Calculated properties

## VMnIn2 in P-1
r2SCAN results
density: 7.02 g/cm³
energy above competing phases: 34 meV/atom
cohesive energy: 3.27 eV/atom
states at Fermi level: 0.52 per eV per atom

## Ru2AgGe in P1
r2SCAN results
volume: 15.0 Å³ per atom

## BaSb2Te4 (011) surface in Pnma
r2SCAN results
surface energy: 0.25 J/m²

## Cu2NiW in Pm
r2SCAN results
formation energy: 0.03 eV per atom

## CuMgOF2 in Cc
r2SCAN results
magnetic moment: 0.00 μB per atom

## GaTi3O6 in Cmmm
r²SCAN+U results
volume: 12.6 Å³ per atom

## Tb2InGe2 in P4/mbm
r2SCAN results
formation energy: -0.83 eV per atom

## Cu4(SO4)Se in P4/n
r²SCAN+rVV10 results
volume: 15.2 Å³ per atom

## La2Ca3N4 in Cc
r2SCAN results
magnetic moment: 0.00 μB per atom

## GaCoBaN2 in P2_1
r2SCAN results
density: 5.55 g/cm³
energy above competing phases: 102 meV/atom
cohesive energy: 4.33 eV/atom

## Rh4FeCu3O9 in P-6m2
r²SCAN+U results
formation energy: -1.00 eV per atom

## BiZn2Au in P2_1/m
r²SCAN+rVV10 results
volume: 20.5 Å³ per atom

## Cd3Ti4B6 in P-6m2
r2SCAN results
bulk modulus: 150 GPa

## PdCu2Sb2 in C2/m
r²SCAN+rVV10 results
formation energy: -0.18 eV per atom

## ilmenite NbNaO3
G0W0@r²SCAN results
computed excess of the least direct gap over the band gap by G0W0, before the exciton: 0.00 eV

## CuBeO2 in P42/mmc, double counting: following, bands: r2scan, kelvin: 600
r²SCAN+DMFT at 600 K results
magnetic ions' share of the states at the poorer edge of the gap by DMFT, taken as 0 if there is no gap or a wide band sets it: 43 %

## ReHfBa2N5 in Pbcn
r2SCAN results
formation energy: -1.16 eV per atom

## Ag4KRbTe3 in C2/m
r²SCAN+rVV10 results
computed least direct gap: 0.41 eV

## Ru8Ti5Zr3Sr8K8O48 in R3m
r2SCAN results
shear modulus: 104 GPa
Young's modulus: 260 GPa

## WO2 in Pmna
r²SCAN+U results
largest atomic moment: 0.77 μB
magnetisation: 0.00 T
lead of parallel spins over the best other order: -18 meV per magnetic atom

## Ag2Mg in Cmcm, no spin
r2SCAN results
density: 7.54 g/cm³
cohesive energy: 2.63 eV/atom
states at Fermi level: 0.248 per eV per atom

## AlMn5Ti3 in C2/m
r2SCAN results
bulk modulus: 62 GPa

## WHgI6 in P-1
r²SCAN+rVV10 results
density: 6.54 g/cm³
energy above competing phases: 36 meV/atom
cohesive energy: 2.41 eV/atom

## eta-Mn3W3C
r2SCAN results
volume: 12.8 Å³ per atom